First-principles data

1. structurally distorted (100)-oriented cubic TaN with a bare surface, Mg atom (bonded to 7 C, and to N of the surface) of intact adsorbed MgCp2, coverage 0.65 per nm²: r2SCAN ΔSCF on r2SCAN+rVV10 geometries (remark: its lab check passed, but had no case like this; the thin slab distorts; the surface is metastable, as it has a lower form; partly dissociated, with a bond stretched by over 18%; the slab is probably too thin, so it may be 0.4 eV off; its calibration, in a metal, may not carry over) core-level Mg 2p3/2 binding energy (from the Fermi level, calibrated to one measured line) 51.57 eV